First-principles data

O vacancy close to the o-HfO2(100)/a-SiO2 heterointerface, 1.9 Å into the amorphous SiO2 from interface 1, total charge 0, reaction: Si-Si + H2 → Si-H + H-Si by RPBE (remark: one path at one site in one model; may include a change elsewhere in the stack; not checked against measurements) → initial-state energy on the reaction path, measured from the bare neutral site and isolated H2 0.50 eV, energy of the transition state with respect to the neutral site plus free H2 3.00 eV